DFT results

Q: What does LAK on r2SCAN geometries give for an O atom (bonded to 2 In and 1 Zn at 1.90 to 2.13 Å) in amorphous InGaZnO4 (cooled at 3 K/ps) (defect-free, quenched sample 1) (remark: such values missed their lab check; a learned potential made the glass)?
A: The C_Q (e²qQ/h) of ¹⁷O is 5.70 MHz.